Computed values

At the ωB97M-V/SMD//B3LYP-D4 with 12 explicit outer waters level, [Fe(C₄H₅O₆)(H₂O)₄]⁺(aq) (octahedral, quintet, ligand bound by 1 alcohol OH and 1 carboxyl O, protonated at alcohol O, carboxyl O and coordinated alcohol O; ligand, in any protonation state: L-tartrate) shows a total intrinsic atomic orbital charge on the outer waters of 0.46 e.